1. C4H12I2CuN20 [P4nc, No. 104]: HSE06+D3(BJ) direction-averaged hole mass m_h (harmonic mean) 1.091 m_e, highest spin magnetic moment among all atomic sites 0.748 μB
2. C2N4O4S3 [C2/c, No. 15]: rVV10 direction-averaged hole mass m_h (harmonic mean) 3.875 m_e
3. Be2BO3H [R-3c, No. 167], -1.5% isotropic strain within the (0001) plane: mTASK direction-averaged hole mass m_h (harmonic mean) 1.699 m_e
4. AlIn3N4 [Amm2, No. 38]: N12 direction-averaged hole mass m_h (harmonic mean) 0.435 m_e
5. ScWN3 [R3c, No. 161]: LDA (remark: doubtful) direction-averaged hole mass m_h (harmonic mean) 1.361 m_e
6. C2H6N10O2 [P-1, No. 2], -1% isotropic strain within the (001) plane: rVV10 (remark: doubtful) direction-averaged hole mass m_h (harmonic mean) 3.558 m_e
7. C8H12O4 [P-1, No. 2], under 2 GPa pressure: rVV10 (remark: doubtful) direction-averaged hole mass m_h (harmonic mean) 2.260 m_e
8. Tl2SnCl6 [Fm-3m], +1.5% biaxial strain in the (001) plane: WC (remark: doubtful) direction-averaged hole mass m_h (harmonic mean) 1.453 m_e
9. GeS2 [I-42d, No. 122], +2% isotropic strain within the (100) plane: LDA (remark: doubtful) direction-averaged hole mass m_h (harmonic mean) 1.164 m_e
10. Ba2SrTa2O8 [R-3m, No. 166]: PBEsol (remark: doubtful) direction-averaged hole mass m_h (harmonic mean) 2.660 m_e
11. Cu2HgSiSeS2Te [Cm, No. 8], +2% uniaxial strain parallel to [001]: HSE06 (remark: doubtful) direction-averaged hole mass m_h (harmonic mean) 0.702 m_e
12. cubic Sr2WCdO6: HSE06 (remark: doubtful) direction-averaged hole mass m_h (harmonic mean) 0.610 m_e
13. C18H14O2S2 [P-1, No. 2], under 4 GPa pressure: rev-vdW-DF2 (remark: doubtful) direction-averaged hole mass m_h (harmonic mean) 1.244 m_e
14. C10H8N2O2Te [P-1, No. 2]: mBEEF (remark: doubtful) direction-averaged hole mass m_h (harmonic mean) 1.986 m_e
15. CdMgS2 [I-42d, No. 122], in the PbMgS2 lattice: WC direction-averaged hole mass m_h (harmonic mean) 0.469 m_e
16. Pb7SSe5Te [R3m, No. 160]: PBEsol (remark: doubtful: the gap is so narrow that the bands may be inverted) direction-averaged hole mass m_h (harmonic mean) 0.099 m_e
17. Ti2NbVO8F2 [Cm, No. 8], in the Zr2NbVO8F2 lattice: PBEsol (remark: doubtful) direction-averaged hole mass m_h (harmonic mean) 4.057 m_e
18. orpiment (As2S3) [P21/c, No. 14], (010) in-plane biaxial strain of +2%, no out-of-plane cell relaxation: rev-vdW-DF2 direction-averaged hole mass m_h (harmonic mean) 0.856 m_e, total energy per atom referenced to zero strain 4.534 meV per atom, average in-plane stress (tensile positive) 1.591 GPa
19. C10H9N3 [P-1, No. 2]: rVV10 (remark: doubtful) direction-averaged hole mass m_h (harmonic mean) 4.532 m_e
20. In2S3 [R-3c, No. 167], +3.6% shear deformation between [11-20] and [1-100]: PBEsol direction-averaged hole mass m_h (harmonic mean) 0.636 m_e, total energy per atom referenced to zero strain 2.349 meV per atom, tangential stress 0.952 GPa
21. ZrTeSe4 [C2/m, No. 12], +1.5% isotropic strain within the (100) plane: LDA (remark: doubtful: the gap is so narrow that the bands may be inverted) direction-averaged hole mass m_h (harmonic mean) 0.393 m_e
22. SiO2 [I4/m, No. 87]: r2SCAN (remark: doubtful) direction-averaged hole mass m_h (harmonic mean) 3.407 m_e
23. Ag2MgI4 [Cmmm, No. 65]: vdW-DF2 (remark: doubtful) direction-averaged hole mass m_h (harmonic mean) 0.517 m_e
24. N2S7 [P-1]: rev-vdW-DF2 direction-averaged hole mass m_h (harmonic mean) 1.273 m_e
25. Pb3CdSnTe5 [R3m, No. 160], (0001) in-plane biaxial strain of +1.6%, no out-of-plane cell relaxation: r2SCAN direction-averaged hole mass m_h (harmonic mean) 0.214 m_e, total energy per atom referenced to zero strain 4.891 meV per atom, average in-plane stress (tensile positive) 1.496 GPa
26. Ca4Mg2As2BiSb [Cm, No. 8]: GLLB-SC direction-averaged hole mass m_h (harmonic mean) 0.482 m_e
27. GeSb2Te4, ultrathin sheet, -2% uniaxial strain along the shortest lattice vector: r2SCAN direction-averaged hole mass m_h (harmonic mean) 0.211 m_e
28. AgC2N3 [Cmcm], +2% uniaxial strain along [001], other dimensions held: r2SCAN (remark: doubtful) direction-averaged hole mass m_h (harmonic mean) 1.174 m_e
29. ZrW2O8 [P-3m1, No. 164]: r²SCAN+rVV10 (remark: doubtful) direction-averaged hole mass m_h (harmonic mean) 4.173 m_e
30. Sr4SbPBr2 [P21/m, No. 11]: r2SCAN direction-averaged hole mass m_h (harmonic mean) 0.643 m_e
31. Mg4ZnCdS6 [C2, No. 5]: r2SCAN direction-averaged hole mass m_h (harmonic mean) 0.513 m_e, median optical excitation energy 6.647 eV
32. C6H4BrNO2 [P1, No. 1], under 2 GPa pressure: r²SCAN+D3(BJ) (remark: doubtful) direction-averaged hole mass m_h (harmonic mean) 2.240 m_e